formula & symmetry & case & functional & theoretical band gap [eV] & experiment \\
\hline
CH2ClF & P21 & at 4 GPa & DD-PBE0 & 10.29 & - \\
MgCd$_{3}$S$_{2}$Te$_{2}$ & Fmm2, no. 42 & - & HSE06 & 1.70 & - \\
BiSbIn$_{2}$O$_{6}$ & Pmn2$_{1}$, no. 31 & - & DD-RSH-CAM+SOC & 3.55 & - \\
Si$_{5}$C$_{3}$Ge$_{2}$ & I$\bar{4}$m2, no. 119 & -1.6% (001) biaxial strain & GFN1-xTB (tight binding) & 0.00 & - \\
Y4CNS2 & P2/m & - & LDA & 0.00 & - \\
SrAgO$_{2}$ & C2/m, no. 12 & [001] axis strained uniaxially by +1.2% & SOGGA11-X & 3.30 & - \\
Al$_{4}$P$_{3}$As & I$\bar{4}$2m, no. 121 & [001] axis strained uniaxially by -1.2% & DD-r2SCANH & 2.26 & - \\
InGa$_{3}$Al$_{2}$N$_{6}$ & P3m1, no. 156 & - & HSE06 & 2.30 & - \\
Ga$_{2}$S$_{2}$Te & I4$_{1}$md, no. 109 & - & HSE06 & 3.05 & - \\
dolomite CaMgC$_{2}$O$_{6}$ & R$\bar{3}$, no. 148 & uniaxial [0001] strain of +1.5%, laterally clamped & HSE06 & 7.15 & - \\
CsKPdCl$_{4}$ & Pmmm, no. 47 & +1.5% (001) biaxial strain & HSE06 & 3.26 & - \\
NaMgAsO$_{4}$ & I$\bar{4}$, no. 82 & at 20 GPa & TASK & 6.31 & - \\
Al3In3SbAs5 & Cm & - & HSE06 & 0.70 & - \\
CuZnHgBSe$_{4}$ & I$\bar{4}$, no. 82 & - & MS1 & 0.48 & - \\
CdZn$_{5}$S$_{4}$Te$_{2}$ & P3m1, no. 156 & - & HSE06 & 0.48 & - \\
W2VSi2Ge & Cmmm & on the lattice of Ti2VSi2Ge & PBEsol & 0.00 & - \\
Ag$_{2}$Al$_{3}$ & I4/mmm, no. 139 & - & HSE06 & 0.00 & - \\
Cs$_{2}$MgPbSe$_{2}$S$_{2}$ & C2, no. 5 & - & optB86b-vdW & 1.15 & - \\
MgHgS$_{2}$ & R3m, no. 160 & at 1 GPa & GLLB-SC & 1.87 & - \\
Cs2Na3LiBiAs & Pm & - & HSE06 & 0.57 & - \\
SbRh3 & Pm-3m & -2.4% biaxial strain in the (001) plane & WC+SOC & 0.00 & - \\
Sn$_{2}$NbTe$_{6}$ & C2/m, no. 12 & - & HSE06 & 0.00 & - \\
KNaCd2Bi2 & P4mm & - & WC & 0.00 & - \\
aluminium nitride & - & (11$\bar{2}$0) plane strained biaxially by -2.4%, remaining dimensions unchanged & DD-r2SCANH & 6.99 & unstrained AlN (P63mc): band gap = 6.1 eV (direct) \\
Mg$_{3}$ZnSe$_{4}$ & Amm2, no. 38 & +2% (010) biaxial strain & optPBE-vdW & 1.81 & - \\
LuAgZn$_{2}$ & Fm$\bar{3}$m, no. 225 & - & HSE06 & 0.00 & - \\
B2 cobalt monoaluminide & - & (111) plane strained biaxially by +3%, remaining dimensions unchanged & HSE03 & 0.00 & unstrained CoAl (Pm-3m): band gap = 0 eV (metallic, no gap) \\
Cs2NaInI4 & P2/m & - & TPSSh & 3.45 & - \\
La3CuSnSe7 & P63 & - & r2SCAN & 1.60 & - \\
Co$_{2}$ZnGe$_{2}$ & P$\bar{3}$m1, no. 164 & - & r2SCAN & 0.00 & - \\
YGe2NbO8 & I-4m2 & - & LDA & 2.96 & - \\
CuZnAl$_{4}$ & I4$_{1}$/amd, no. 141 & - & LDA & 0.00 & - \\